Calculated properties

## adsorbate-free Ru(0001), O atom (in C9H10O3Ru; bonded to C and Ru) of reacted tricarbonyl(2,3-dimethylbutadiene)ruthenium (split into C8H10O2Ru (on Ru) and CO (on Ru)), coverage 0.99 per nm²
r²SCAN on r²SCAN+rVV10 geometries results
remark: other products may be lower
ground-state QTAIM charge of O: -1.13 e
final-state partial charge on O from Bader analysis, including the charge of the core hole: -0.76 e
ΔN<sub>Bader</sub> of the adsorbate (core-hole state minus ground state, overestimates charge transfer): 0.97

## low-density amorphous InGaZnO<sub>4</sub> (5.24 g/cm³), O atom (bonded to 1 Ga and 2 Zn; 3.85 Å from the defect) at interstitial H (charge -1; as a hydroxyl; nearest metals Zn at 2.4 Å, Zn at 2.4 Å, Ga at 2.6 Å, In at 2.9 Å and In at 3.5 Å)
r2SCAN meta-GGA results
remark: such values missed their lab check; a learned potential made the glass; it may ionize in a larger cell; metals trap two of the electrons, and in HSE06 such forms are almost never as stable as charge +1
¹⁷O C_Q: 5.26 MHz
η<sub>Q</sub>: 0.33

## amorphous SiO<sub>2</sub> with a methylated surface, used as a model of SiOCH, having 2.8 Si-CH<sub>3</sub> and 1.4 OH per square nanometer, reaction O-H* + MoCl5 → O-MoCl4* + HCl at a full inhibitor layer of bis(dimethylamino)dimethylsilane (bound by SiMe2(NMe2)2 + H* → SiC4H12N* + C2H7N; 0.7 per nm²), 1.45 nm² cell, gas at 10 Pa
transition-state theory on HSE06-D3(BJ)//r²SCAN+rVV10 results
remark: not checked against measurements; one patch of a glass that a learned potential made; the slab may have a lower form; with estimated vibrations
Arrhenius desorption energy E<sub>des</sub> of the gaseous product, T = 400 °C: 0.12 eV
log10 of the desorption rate constant of the gaseous product in s⁻¹ at 400 °C: 12.9

## monoclinic HfO<sub>2</sub>, S at the O position, charge +1, spin 1/2, on the O site with 3 Hf at a mean 2.08 Å, about C1 symmetry, nucleus: Hf with 6 O at 2.05 to 2.25 Å and 1 S at 2.43 Å, 2.43 Å from the atom with the most spin
DD-PBE0 on HSE06 geometries results
remark: this charge is never the stable one; the isotropic part lacks core polarization
isotropic hyperfine coupling constant of ¹⁷⁷Hf: 8.07 MHz
¹⁷⁷Hf anisotropic hyperfine parameter b (A∥ = a + 2b): 3.11 MHz